First-principles data

With r2SCAN meta-GGA, we obtain for a Zn atom (bonded to 5 O; 3.52 Å from the defect) at an O vacancy (charge 0; the missing O was bonded to 2 In and 2 Zn; nearest metals In at 1.4 Å, Zn at 2.0 Å, Zn at 2.0 Å, Zn at 3.3 Å and Ga at 3.3 Å) in amorphous InGaZnO4 (cooled at 270 K/ps) (remark: not checked against measurements; a learned potential made the glass; the structure isn't a minimum in HSE06; includes a lasting rearrangement of the glass; with the core hole its sign may differ) a Zn 1s BE shift (initial state only) vs. mean Zn BE of the defect-free film of -0.15 eV and an initial-state chemical shift of the Zn 1s XPS binding energy from the same atom's defect-free value of -0.18 eV.